First-principles data

Task: estimate the DFT (PBE) result for ordered Ga0.25Sc0.75N (Pm).
Answer: volume 13 Å³/atom

Q: What does DFT-LDA give for MgTiO3 (magnesium titanium trioxide) (P4mm) (remark: doubtful)?
A: The mean electron mass is 0.86 m_e.